Computed values

We ran PBEsol on Zr7As4 [P-1, No. 2] and found that its DOS within ~0.4 eV of E_F is 0.704 states/eV per atom. We ran PBEsol on Pb substituting for Ru in CsCl-type RuSi [Pm-3m] (25% Pb) and found that its DOS within ~0.4 eV of E_F is 0.420 states/eV per atom. When Si substituting for As (5-fold site) in La2Pd4GeAs3 [C222] (1 in 9) is calculated with rev-vdW-DF2, the DOS within ~0.4 eV of E_F is 0.429 states/eV per atom. We ran r2SCAN on Vac_Sn⁰ (next to 12 Cu and 4 Sn) in ScCu8Sn3 [P3m1, No. 156] (36-atom cell) and found that its DOS within ~0.4 eV of E_F is 0.338 states/eV per atom. We ran HSE06+D3(BJ) on Cl_S (next to 2 Hf and 1 V) in Hf2ZrVS8 [P2/m, No. 10] (1 in 16) and found that its DOS within ~0.4 eV of E_F is 0.013 states/eV per atom, its net spin magnetisation per cell is 3 μB and its largest on-site spin moment is 1.802 μB. When Ti6Cu4In5Pb [Amm2, No. 38] is calculated with HISS, the DOS within ~0.4 eV of E_F is 0.361 states/eV per atom. When Cu3Ru3NbIr [P3m1, No. 156] is calculated with LDA, the DOS within ~0.4 eV of E_F is 0.772 states/eV per atom. When Ca2Pt7ZnP3 [I-4m2] is calculated with HSE06, the DOS within ~0.4 eV of E_F is 0.235 states/eV per atom. When Cd substituting for Ag in NbPd9Ag2 [P4/mmm] (1 in 4) is calculated with PBEsol, the DOS within ~0.4 eV of E_F is 0.833 states/eV per atom. When La3Ti2N6 [I4/mmm, No. 139] is calculated with HISS, the DOS within ~0.4 eV of E_F is 0.180 states/eV per atom. When I_S (site 2 of 3) in a sheet of MoVS3Se (8.33% I) is calculated with r2SCAN, the DOS within ~0.4 eV of E_F is 0.444 states/eV per atom. We ran HSE06 on K_La in La2ZnGe [Fm-3m, No. 225] (1 in 16) and found that its DOS within ~0.4 eV of E_F is 0.512 states/eV per atom.